rev-vdW-DF2//r2SCAN+rVV10 run on adsorbate-free Ge(001)-(2×1), neutral Te atom on Ge's site, 1.28 nm² surface cell (remark: r2SCAN+rVV10 missed its lab check; its electronic state is in doubt; may include the trapping of the dopant's carrier) finished: third-layer segregation energy between the dimer rows, referenced to the ninth layer, negative if favourable = -0.55 eV